DFT results

Zn2In3GaO8 (R-3m)
functional: r2SCAN+D4
formation energy from the elements: -1.84 eV/atom

BaLa (P-3m1)
functional: PET-OMat-S (machine-learned potential)
formation energy from the elements: 0.11 eV/atom

NbOI2 (C2)
functional: rVV10
formation energy from the elements: -1.63 eV/atom

InPdPt (C2/m)
functional: PET-OMat-S (machine-learned potential)
formation energy from the elements: -0.47 eV/atom

Al3Ga2Sb5 (R3m)
functional: rev-vdW-DF2
remark: doubtful: it includes the strain energy of another functional's geometry
formation energy from the elements: -0.14 eV/atom

MoWTaAs3 (R3)
functional: DFT-r2SCAN
formation energy from the elements: -0.25 eV/atom

SnMo2CGe2 (I-4m2)
functional: MS-B86bl
formation energy from the elements: 0.50 eV/atom

Sc2Te2S (R-3m)
functional: vdW-DF-C09
formation energy from the elements: -1.58 eV/atom